According to DFT (PBEsol), a (101)-oriented tetragonal SrRu2Ge2 surface in I4/mmm, #139 (thickness t = 11.9 Å) has a surface energy per unit area of 1.74 J m⁻².
At the HSE06 hybrid DFT level, the (110) surface of Hf4MoPd3 in P4/mmm (9.2 Å film) (remark: doubtful: it includes the strain energy of another functional's geometry) shows a surface energy per unit area of 1.78 J m⁻².
At the vdW-DF-C09 level, a (10-10)-oriented trigonal Pb2CdSe3 surface in P-3m1, #164 (thickness t = 7.3 Å) (remark: doubtful: it includes the strain energy of another functional's geometry) shows a surface energy per unit area of 0.63 J m⁻².
According to HSE06 hybrid DFT, the (110) surface of Mn4CuAl5 in P4/mmm (3.9 Å film) (remark: doubtful: it includes the strain energy of another functional's geometry) has a surface energy per unit area of 1.38 J m⁻².
At the MACE-MPA-0 (machine-learned potential) level, the (010) surface of BaCuSbSe3 in P21/m (6.2 Å film) shows a surface energy per unit area of 0.38 J m⁻².
At the DFT-LDA level, a (100)-oriented orthorhombic CrRu2 surface in Pnma, #62 (thickness t = 7.7 Å) (remark: doubtful: it includes the strain energy of another functional's geometry) shows a surface energy per unit area of 3.63 J m⁻².
According to DFT (PBEsol), a (110)-oriented tetragonal Ti2Ga3 surface in P4/m, #83 (thickness t = 17.6 Å) has a surface energy per unit area of 2.19 J m⁻².
At the r2SCAN meta-GGA level, the (001) surface of Mo2IrNiGe2 in P-4m2 (18.9 Å film) shows a surface energy per unit area of 1.41 J m⁻².
According to r2SCAN meta-GGA, a (010)-oriented orthorhombic BaAg2Te2 surface in Pnma, #62 (thickness t = 6.9 Å) (remark: doubtful: it includes the strain energy of another functional's geometry) has a surface energy per unit area of 0.47 J m⁻².
According to PET-MAD-S 1.6 (machine-learned potential), a (0001)-oriented rhombohedral Pt4Ag surface in R-3m, #166 (thickness t = 11.6 Å) has a surface energy per unit area of 1.58 J m⁻².
According to DFT (PBEsol), a (11-20)-oriented rhombohedral MgYPd4Sn2 surface in R-3m, #166 (thickness t = 6.9 Å) has a surface energy per unit area of 1.11 J m⁻².
According to PET-OMat-S (machine-learned potential), a (001)-oriented monoclinic Ag3TeS3 surface in P21/m, #11 (thickness t = 8.1 Å) has a surface energy per unit area of 0.22 J m⁻².